amorphous In-Zn mixed oxide with a molar In-to-Zn ratio of 1:3, O atom (bonded to 1 In and 2 Zn; to 1 In and 3 Zn without the defect; 2.95 Å from the defect) at an O vacancy holding one H (charge -1; as H on metal; the missing O was bonded to 1 In and 3 Zn; nearest metals Zn at 1.5 Å, Zn at 2.0 Å, Zn at 2.1 Å, In at 2.1 Å and In at 3.5 Å) by r2SCAN (remark: not checked against measurements; a learned potential made the glass; it may ionize in a larger cell; metals trap two of the electrons, and in HSE06 such forms are almost never as stable as charge +1; without the cell's charged background, about 0.2 eV higher per unit of positive charge; with the core hole its sign may differ) → ΔEB(O 1s, initial state) with respect to the pristine-film O average -0.04 eV, initial-state O 1s core-level shift (CLS) from the same atom's binding energy in the pristine structure -0.29 eV